Computed values

Crystal; System; Functional; Remark; Lower limit of log10 of the uptake rate on oxidised Cu over that on SiO2 at 150 °C; Upper limit of the common logarithm of the ratio of the uptake rate on oxidized copper to that on SiO2 at 150 °C
Cu2O(100) with 5.6 bridging OH per nm² (a model of copper's native oxide) versus amorphous SiO2 with 4.1 OH per nm²; initial uptake of (2,4-dimethylpentadienyl)(ethylcyclopentadienyl)ruthenium with no inhibitor, precursor at 10 Pa; transition-state theory on r²SCAN+rVV10 (no better than guessing on published processes); "this method missed its lab check on sticking probabilities; first steps on ideal surfaces, not a film's selectivity; one patch of a glass that a learned potential made; the limits are for a further step that takes 1 s or no time; the slab has a lower form; this approach missed its lab check on selectivity; uptake on SiO2 is rough; uptake on oxidised Cu may be too low"; -6.5; 1.2